When ordered PdGe0.5Si0.5 (P21/m, No. 11) is calculated with PBEsol, the crystallographic density D_x is 8.563 g/cm³, the mean nearest-neighbour (NN) spacing is 2.449 Å, the a-axis lattice constant is 5.624 Å, the length of lattice vector b is 3.505 Å, the unit-cell parameter c is 6.169 Å and the lattice angle β of the conventional cell is 90.02 °.
We ran PBE on ordered GaP0.125As0.75Sb0.125 (Pmm2, No. 25) and found that its conduction-band effective mass is 0.03 m0.
We ran LDA on Li2AuAgSn2 (P-6m2, No. 187) (under biaxial strain of -1% in the (0001) plane) and found that its out-of-plane strain ε_⊥ for the (0001) orientation is 0.382 %.
We ran PBEsol on AuIn (Pm-3m, No. 221) and found that its atomic volume is 20 Å^3/atom.
In the lab, Sn3N4 (γ, spinel, Fd-3m) shows a shear modulus of 64 GPa (nanoindentation). When Sn3N4 (I-43d) is calculated with PET-OMAD-S+D3(BJ) (machine-learned potential), the Voigt–Reuss–Hill shear modulus is 25.29 GPa, the aggregate Young's modulus Y (VRH) is 68.46 GPa, the elastic stiffness c11 is 82.60 GPa, the elastic stiffness c12 is 75.37 GPa, the elastic stiffness c44 is 67.95 GPa and the Poisson's ratio (Voigt–Reuss–Hill average) is 0.353.
When TiWO5 (Amm2, No. 38) (+1.5% strain applied along the [001] axis) is calculated with PBE, the a-axis lattice constant is 3.778 Å, the length of lattice vector b is 3.790 Å, the unit-cell parameter c is 13.04 Å, the crystallographic density D_x is 5.546 g/cm³, the mean nearest-neighbour (NN) spacing is 1.888 Å and the shortest O nearest-neighbour distance is 1.809 Å.
We ran PBEsol on zinc telluride (F-43m, No. 216) (under biaxial strain of +2.25% in the (001) plane) and found that its frequency of the lowest Γ-point optical mode (negative values denote imaginary frequencies) is 178.8 cm⁻¹.
When Ca2Ni6P5 (I4/mmm) (+3% uniaxial strain along [001]) is calculated with r2SCAN, the density of states within about 0.4 eV of the Fermi energy is 0.552 states/eV per atom.
We ran HSE06@PBE on Rb2LiRhF6 (P-3m1, No. 164) and found that its calculated direct band gap is 4.619 eV.
When ordered Sc0.5Al0.25Ga0.25N (Cm, No. 8) is calculated with LDA (remark: doubtful: it includes the strain energy of another functional's geometry), the ΔE_f is -1.6 eV per atom.
When A15 Nb3Pt (Pm-3n, No. 223) (+2% strain applied along the [110] axis) is calculated with PBE, the density of states within about 0.2 eV of the Fermi energy is 1.214 states/eV per atom.
When TiBiMn2O6 (R3, No. 146) is calculated with PBE, the DOS at E_F is 0.506 states/eV per atom, the spin polarization P close to the Fermi level is -100 % and the max. atomic spin moment m_s is 3.905 Bohr magnetons.